Calculated properties

compound, symmetry, case, functional, result
CaScIrO6, P-31c, "(0001) surface, ending in half a plane of Ca over 3 O", r²SCAN, tensile surface stress averaged over directions -1.9 N/m
Zn3BeSe4, P-43m, "(100) surface, ending in half a plane of Zn over 2 Se, from the bulk band edges", HSE06, ionization potential 5.89 eV
Y2Bi2O7, No. 4, "(001)-oriented surface, O-terminated, with Bi, O and O beneath, from the bulk band edges", HSE06, ionization potential 5.96 eV
Nb3SBr7, P3m1, "Te on Br's site, site 3d at 0.83 0.17 0.73", r2SCAN+rVV10 with HSE06 band edges, emission width at 300 K (hole capture at charge -1) 0.25 eV